DD-r²SCANH with spin-orbit coupling gives LuTiO3Br [C2/m] a DD-r2SCANH minimum direct gap minus fundamental gap of 0.00 eV.
DD-r²SCANH with spin-orbit coupling predicts that ZnNa2SiS4 [No. 82] has a DD-r2SCANH minimum direct gap minus fundamental gap of 0.00 eV.